Simulation summary

| crystal | case | method | remark | hole conductivity effective mass [mₑ] | bare plasma frequency ωp [eV] |
|---|---|---|---|---|---|
| heavily zinc-doped BAs (F-43m, 2.3×10²¹ dopant atoms/cm³ on 6.25% of the boron sites) | regularly spaced neutral dopants, constrained to the pristine r2SCAN cell, no SO coupling | LAK on r2SCAN geometries | the same calculation in HSE06 missed its lab check; the mass is rough, as the band is strongly mixed | 0.405 | 2.79 |
| AlAs (F-43m) with Be on 3.12% of the Al sites (6.8×10²⁰ cm⁻³) | periodic array of neutral dopants, at the undoped r2SCAN lattice, no spin-orbit coupling | TASK on r2SCAN geometries | the same calculation in HSE06 missed its lab check | 0.555 | 1.30 |
| heavily magnesium-doped BP (F-43m, 1.3×10²¹ dopant atoms/cm³ on 3.12% of the boron sites) | regularly spaced neutral dopants, constrained to the pristine r2SCAN cell, no SO coupling | TASK on r2SCAN geometries | the same calculation in HSE06 missed its lab check; the mass is rough, as the band is strongly mixed | 0.449 | 2.03 |
| F-43m AlSb containing 5.4×10²⁰ cm⁻³ of Cd_Al defects (3.12% of Al sites) | neutral dopant repeated periodically, cell clamped at the dopant-free r2SCAN+rVV10 lattice, SO coupling ignored | HSE06 on r2SCAN geometries | this method missed its lab check | 0.419 | 1.33 |